Simulation summary

We ran EAM (force field) on Al5Cu2 (R-3m) (biaxially strained by -1.6% in the (0001) plane) and found that its strain-induced change in total energy is 3.978 meV per atom and its mean in-plane stress σ∥ (positive = tensile) is -2.595 GPa.
When Ba2CaMgCd2N2As2 (Cm) is calculated with PET-MAD-S 1.6 (machine-learned potential), the G_VRH is 32.61 GPa, the Young's modulus (Voigt–Reuss–Hill average) is 82.38 GPa, the Poisson's ratio νH in the Hill approximation is 0.263, the polycrystalline longitudinal sound velocity is 4.258 km/s, the polycrystalline shear wave velocity is 2.414 km/s and the θD from elastic constants is 285.2 K.
When ScGeSbS4 (R3m) is calculated with r2SCAN+rVV10, the hole eff. mass (directional harmonic avg.) is 0.651 m0.
When Sn5S3Te2 (Immm) is calculated with r2SCAN meta-GGA, the V/N is 28 Å3/atom.
When Ag2BeGeS4 (I-42m) is calculated with vdW-DF3-opt2 (remark: doubtful), the hole eff. mass (directional harmonic avg.) is 0.322 m0.
When Na2AlH5 (P4/mmm) (+3.6% biaxial strain in the (110) plane, other dimensions held) is calculated with DFT-LDA, the strong-absorption onset (α = 10 μm⁻¹) is 4.397 eV, the spectral reflectance at 589 nm is 10.52 %, the index of refraction n for 589 nm light is 1.960, the k (589 nm) is 0.002, the index of refraction n for 193 nm light is 2.091 and the k (193 nm) is 1.809.
When In4GaAsSb4 (R3m) (uniaxial strain ∥ [0001]: +1.5%) is calculated with r2SCAN meta-GGA, the V/N is 33 Å3/atom.
When ZrMnPd6 (P4/mmm) is calculated with PBEsol+SOC, the magnetic moment per atom is 0.5 μB/atom.
When Sc6PBi5 (C2/m) is calculated with PET-MAD-S 1.6 (machine-learned potential), the V/N is 26 Å3/atom.
We ran HISS on InAl3Zn4La4 (Pm) and found that its density of states within about 0.4 eV of the Fermi energy is 0.413 states/eV per atom.
When NiLaO2 (R-3m) is calculated with PBEsol+SOC, the largest single-site spin moment (m_max) is 0.821 μB and the largest single-atom μ_orb (magnitude) is 0.183 μB.
We ran DFT (PBEsol) on Sn2In6Ag2AuCu5 (Fmm2) (biaxially strained by -1.2% in the (010) plane) and found that its computed band gap Eg is 0.0 eV.
We ran DFT (PBEsol) on AlCd3Ni4 (I4/mmm) (with the lattice vectors of Pd4Cd3Al) and found that its single-crystal elastic constant C33 is 77.28 GPa, its single-crystal elastic constant C44 is 38.92 GPa, its polycrystalline shear wave velocity is 1.829 km/s and its θD from elastic constants is 242.3 K.
When Al4CO4 (Cmc2_1) is calculated with LAK (remark: doubtful), the hole eff. mass (directional harmonic avg.) is 5.502 m0.
We ran r2SCAN meta-GGA on Fe5Si7 (I4mm) (-2% biaxial strain in the (001) plane) and found that its magnetic moment per atom is 0.4 μB/atom.
As measured, AlAgTe2 (I-42d) has a band gap of 2.27 eV. When AlAgTe2 (I-42d) is calculated with MN12-SX, the computed band gap Eg is 2.1 eV.
We ran r2SCAN meta-GGA on InGa3P2As2 (R3m) and found that its ΔEf is -0.4 eV/atom.
When GaAl4PAs4 (R3m) is calculated with DD-RSH-CAM, the computed lowest direct band-gap energy E_dir is 2.452 eV.
We ran DFT (PBEsol) on CrCdKBr6 (P312) (biaxially strained by +0.5% in the (0001) plane) and found that its largest single-site spin moment (m_max) is 2.878 μB, its strain-induced change in total energy is 0.174 meV per atom and its mean in-plane stress σ∥ (positive = tensile) is 0.185 GPa.
We ran DFT (PBEsol) on Zn3HgS3Se (Amm2) and found that its minimum optical phonon frequency ω_min at the Γ point (imaginary modes negative) is 32.52 cm⁻¹.
We ran rMS-RPBEl on GaZn4Y (Cmmm) and found that its V/N is 17 Å3/atom.
When RuFeP2 (P21/m) (+0.5% biaxial strain in the (001) plane) is calculated with DFT (PBEsol), the magnetic moment per atom is 0.1 μB/atom.
We ran PET-MAD-S 1.6 (machine-learned potential) on AlPd6Hf (Amm2) and found that its V/N is 15 Å3/atom.
When BiLaPb2O6 (C2/m) is calculated with DFT (PBEsol), the effective mass of electrons is 0.48 m0.